Computed values

Q: What does r2SCAN with spin–orbit coupling give for Al2 Cr3 Mn1 in P4mm?
A: The magnetocrystalline anisotropy constant is -0.099 MJ/m³ and the E$_{MAE}$ is -0.013 meV per magnetic atom.